{"formula": "CuH4CoO4", "sg": "P-1", "xc": "rVV10", "remark": "without LO-TO splitting", "highest-frequency Γ mode without LO–TO splitting [cm-1]": 3558}
{"formula": "YSc2N3", "sg": "Cmcm", "xc": "DFT (r2SCAN)", "remark": "without LO-TO splitting", "highest-frequency Γ mode without LO–TO splitting [cm-1]": 619}
{"formula": "CaBe2CS", "sg": "P3m1", "case": "+2.4% biaxial strain in the (0001) plane", "xc": "SevenNet-l3i5 (machine-learned potential)", "remark": "without LO-TO splitting", "highest-frequency Γ mode without LO–TO splitting [cm-1]": 841}
{"formula": "Na3Cl2I", "sg": "P-3m1", "case": "+1.6% biaxial strain in the (0001) plane", "xc": "DFT (PBE)", "remark": "without LO-TO splitting", "highest-frequency Γ mode without LO–TO splitting [cm-1]": 202}